{"formula": "Cu3Au-type AuAg3", "xc": "PBE", "average band velocity magnitude at EF [10⁵ m/s]": 10.48, "direction-averaged ωp [eV]": 8.231, "mean ρ0 × λ over crystal directions [10⁻¹⁶ Ω m²]": 9.771}
{"formula": "CuAlO2", "sg": "R3m", "xc": "PW91", "average band velocity magnitude at EF [10⁵ m/s]": 1.339}
{"formula": "hcp Ti", "xc": "r²SCAN", "remark": "doubtful", "average band velocity magnitude at EF [10⁵ m/s]": 3.184}
{"formula": "delta′-NbN", "sg": "P63/mmc", "xc": "PBE", "remark": "doubtful", "average band velocity magnitude at EF [10⁵ m/s]": 4.531}
{"formula": "TiCu", "sg": "P4/mmm", "xc": "LDA", "average band velocity magnitude at EF [10⁵ m/s]": 2.056, "highest spin magnetic moment among all atomic sites [μ_B]": 0.245}
{"formula": "Mg3Sb", "sg": "Pm-3m", "xc": "LDA (VWN)", "remark": "doubtful", "average band velocity magnitude at EF [10⁵ m/s]": 8.915}
{"formula": "Sn2CGe", "sg": "R3m", "case": "+2.25% biaxial strain in the (0001) plane, other dimensions held", "xc": "LDA", "remark": "doubtful", "average band velocity magnitude at EF [10⁵ m/s]": 4.376}
{"formula": "BaGe", "sg": "Cmcm", "case": "+1% uniaxial strain along [001]", "xc": "PBEsol", "remark": "doubtful", "average band velocity magnitude at EF [10⁵ m/s]": 3.135}